DFT results

HSE06 run on GaAl3P4 (gallium aluminum phosphide) (P-43m, no. 215), Ir_Al, alloy with ordered site occupancies finished: minimum Ir–P interatomic distance in charge state +2 = 2.26 angstrom, off-centre displacement of the Ir atom at charge +2 = 0.01 angstrom, minimum Ir–P interatomic distance in charge state +1 = 2.28 angstrom, off-centre displacement of the Ir atom at charge +1 = 0.07 angstrom, minimum Ir–P interatomic distance in charge state 0 = 2.29 angstrom, off-centre displacement of the Ir atom at charge 0 = 0.14 angstrom